We ran ωB97M-V/SMD//B3LYP-D4 on the second transition state in the aqueous cleavage of the Si-N bond of Si(OH)2-NH in the ring Si(OH)2NH(SiH2NH) (a cluster model of silicon nitride) by acid hydrolysis with H3O⁺ (3 further explicit waters, etchant at 1 mol/L, associative path; at this point: Si-N breaks and H transfer) and found that its Si-N Wiberg bond order (bond to the leaving group) is 0.24, its intrinsic atomic orbital charge on the central Si is 1.85 e and its intrinsic atomic orbital charge on the leaving N is -0.99 e.
When the third transition state in the aqueous cleavage of the Si-N bond of Si(NH2)3-N(CH3)SiH3 (a cluster model of SiCN) by water (3 further explicit waters, in pure water, associative path; at this point: H transfer) is calculated with ωB97M-V/SMD//B3LYP-D4, the Si-N Wiberg bond order (bond to the leaving group) is 0.46, the intrinsic atomic orbital charge on the central Si is 1.70 e and the intrinsic atomic orbital charge on the leaving N is -0.80 e.
When the third transition state in the aqueous cleavage of the Si-N bond of SiF-NH at a corner of the cage Si4(NH)6, whose other corners bear H (a cluster model of silicon nitride) by water (helped by H3PO4) (3 further explicit waters, etchant at 1 mol/L, associative path; at this point: H transfer) is calculated with ωB97M-V/SMD//B3LYP-D4, the Si-N Wiberg bond order (bond to the leaving group) is 0.63, the intrinsic atomic orbital charge on the central Si is 1.81 e and the intrinsic atomic orbital charge on the leaving N is -1.10 e.
When the first intermediate (IM1) in the aqueous reaction of the OH⁻ ion with Si(NHSiH₃)₂(NH₂)-NHSiH₃ (silicon nitride cluster model, Si-N cleavage) (3 further explicit waters, etchant at 1 mol/L, associative path; at this point: adduct) is calculated with ωB97M-V/SMD//B3LYP-D4, the Si-N Wiberg bond order (bond to the leaving group) is 0.72, the intrinsic atomic orbital charge on the central Si is 1.68 e, the intrinsic atomic orbital charge on the leaving N is -1.17 e and the Si-O Wiberg bond order (new bond) is 0.46.